Calculated properties

## AgZn3Pd(PO4)3 in C2/c
r2SCAN+rVV10 results
volume: 11.0 Å³/atom

## rock-salt GaN in Fm-3m
r2SCAN meta-GGA results
magnetic moment: 0.00 μB/atom

## Mo3SiAs3 in P63/m
r2SCAN+rVV10 results
bulk modulus: 109 GPa

## KBa7Bi3Se3 in R3
r2SCANh results
computed band gap: 1.72 eV

## CuAl2SCl5 in Pmna
r2SCAN meta-GGA results
magnetic moment: 0.00 μB/atom

## Sr23SiO24 in Pm
r2SCAN meta-GGA results
volume: 17.1 Å³/atom

## Sr7CrTa4V4O24 in P1
r2SCAN+U results
density: 6.65 g/cm³

## RbTaNb2O8 in P2/c
r2SCAN+rVV10 results
volume: 14.1 Å³/atom